With HSE06, of the electrons alone, at long wavelengths, we obtain for BaTe2 (I4/mcm) an optical anisotropy Δn of 0.513 and a refractive index of 2.649.

With r2SCAN, of the electrons alone, at long wavelengths, we obtain for trigonal AlGeO₃ (P3̄1m, no. 162) an optical anisotropy Δn of 0.093 and a refractive index of 1.821.